First-principles data

r2SCAN gives the (0001) surface of Mn2GeC (P63/mmc) (ending in half a plane of Ge over Mn) a directionally averaged tensile surface stress of 1.5 N/m.

r2SCAN gives the (101) facet of tetragonal calcium chromium phosphide (CaCr2P2) (I4/mmm) (top layer P, then Cr) a directionally averaged tensile surface stress of 0.4 N/m.

r2SCAN predicts that the (010) surface of Y2RuIrGa (Imm2) (ending in Y over RuIrGa) has a directionally averaged tensile surface stress of 2.2 N/m.

r²SCAN+rVV10 gives the (021) facet of orthorhombic strontium hafnium sulfide (Sr2HfS4) (Pbam) (top layer a half layer of S, then a half layer of S and Sr) a directionally averaged tensile surface stress of 0.2 N/m.

r2SCAN gives the (01-12) facet of rhombohedral silver cobalt sulfide (AgCoS2) (R-3m) (top layer S, then AgCo) a directionally averaged tensile surface stress of 0.1 N/m.

r2SCAN predicts that the (110) surface of Mg6Sn2Ge (Immm) (ending in 3 Mg over Sn2Ge) has a directionally averaged tensile surface stress of 0.4 N/m.

r²SCAN+rVV10 predicts that the (010) surface of NaAlI4 (Pnma) (ending in half a plane of I over NaAlI2) has a directionally averaged tensile surface stress of 0.0 N/m.

r²SCAN+rVV10 predicts that hexagonal SbSc2Te (0001) (P63/mmc) (top layer a half layer of Te, then Sc) has a directionally averaged tensile surface stress of -0.1 N/m.